DFT-LDA gives a neutral mercury-on-cadmium antisite defect (Hg_Cd) in CdHgTe₂ in No. 156 (36-atom cell) a computed energy gap between occupied and unoccupied states of 0.000 eV. r2SCAN+SOC predicts that Th₄AsP₃Te₄ in No. 121 has an average volume per atom of 27 Å^3/atom. rev-vdW-DF2 gives a neutral Sb vacancy in pyrite-type PtSb2 in Pa-3 (24-atom cell) an electronic density of states near the Fermi level (within about 0.4 eV) of 0.280 states/eV per atom. r2SCAN+rVV10 gives Hf₂Ti₂NbC₄N in No. 44 (remark: doubtful: it includes the strain energy of another functional's geometry) an enthalpy of formation of -1.2 eV/atom. GGA-PBE gives strontium sulphite in No. 11 a computed bandgap energy of 4.5 eV. GGA-PBEsol predicts that ScInAl2O6 in Cm has a CBM effective mass of 0.38 m_e. GGA-PBE predicts that the La₂WO₆ (112̄0) surface in No. 148 (6.4 Å film) has a mean nearest-neighbour distance of 2.004 Å, a distance between the top and bottom atomic planes of the slab of 5.791 Å and a minimum interatomic distance of 1.829 Å. r2SCAN meta-GGA predicts that In2GaAlAs4 in Pmm2 (remark: doubtful: it includes the strain energy of another functional's geometry) has an enthalpy of formation of -0.5 eV/atom. GGA-PBE gives a neutral vacant carbon site (Va_C) (site 1 of 4) in Si₅C₄Ge in No. 8 (30-atom cell, from the pure elements) (remark: doubtful) a formation energy E_f of 2.7 eV. GGA-PBE predicts that the CrCoCu (010) surface in No. 44 (8.7 Å film) (remark: doubtful) has a work function of 4.5 eV. revPBE+SOC gives TaMoW₂CN₃ in No. 156 an electronic density of states near the Fermi level (within about 0.4 eV) of 0.318 states/eV per atom. r2SCAN meta-GGA predicts that Te substituting for P (next to 1 Mo, 4 Ta and 1 W) in Ta2WMoP4 in Amm2 (1 in 12) has an a of 3.301 Å, a cell parameter along the b axis of 6.549 Å, a lattice parameter c of 11.51 Å, a ⟨dNN⟩ (dopant site, 6-fold coordination) of 2.655 Å and a lattice volume change on a per-atom basis of 3.036 %. TPSS gives a neutral Al-on-B antisite (4-fold site) in InB5Al2N8 in I-4m2 (32-atom cell, from the pure elements) (remark: doubtful: it includes the strain energy of another functional's geometry) a formation energy E_f of -1.4 eV. r2SCAN+D3(BJ) gives a 2D sheet of Sb₄Se₃Te₃ in No. 12 (2 layers) a cleavage energy of 0.3 J/m2. GGA-PBEsol gives the L11 NiCu (101̄0) surface (5.0 Å film) an electronic density of states near the Fermi level (within about 0.2 eV) of 1.115 states/eV per atom and a DOS spin polarization near EF of -52.11 %. MACE-MPA-0 (machine-learned potential) predicts that GaAlNAs in P3m1 has an average volume per atom of 17 Å^3/atom. GW (G0W0@PBE) gives zinc-blende gallium monophosphide in No. 216 a computed bandgap energy of 2.0 eV. Experiment gives it a band gap of 2.24 eV (p-type). HSE06 hybrid DFT gives a 2D sheet of gallium monosulfide an electron affinity (EA) of 3.4 eV. r2SCAN meta-GGA gives a (11-20) film of MoN (about 7 Å thick) a work function of 4.4 eV. GGA-PBE predicts that Mn substituting for Fe in V6FeNi in Pm-3 (1 in 4) has an a of 4.660 Å, a ⟨dNN⟩ (dopant site, 12-fold coordination) of 2.599 Å and a lattice volume change on a per-atom basis of 0.178 %. r2SCAN meta-GGA predicts that the ditantalum pentoxide (010) surface in No. 65 (19.7 Å film) has an electron affinity (EA) of 4.5 eV. In experiments on Ta2O5 (phase not stated), the electron affinity is 3.3 eV. optB88-vdW gives a 2D sheet of 1T-hafnium(IV) sulfide (2 layers) a cleavage energy of 0.5 J/m2. GGA-PBEsol gives the B2 TiOs (110) surface (8.7 Å film) a surface energy σ of 3.2 J/m2. r2SCAN meta-GGA gives a copper atom occupying a beryllium lattice site (Cu_Be) in β-quartz-type beryllium difluoride (1 in 9) (remark: doubtful) a lattice parameter c of 4.856 Å and a lattice volume change on a per-atom basis of -3.336 %.